Simulation summary

According to DD-RSH-CAM, Zn on Ba's site in rhombohedral BaTiO3 (R3m) (remark: this charge state isn't settled) has a distance from the Zn atom to its nearest neighbour, O (charge +4) of 1.97 Å, a displacement of the Zn atom from the lattice site (charge +4) of 0.96 Å, a distance from the Zn atom to its nearest neighbour, O (charge +3) of 2.05 Å, a displacement of the Zn atom from the lattice site (charge +3) of 1.10 Å, a distance from the Zn atom to its nearest neighbour, O (charge +2) of 2.02 Å and a displacement of the Zn atom from the lattice site (charge +2) of 0.90 Å.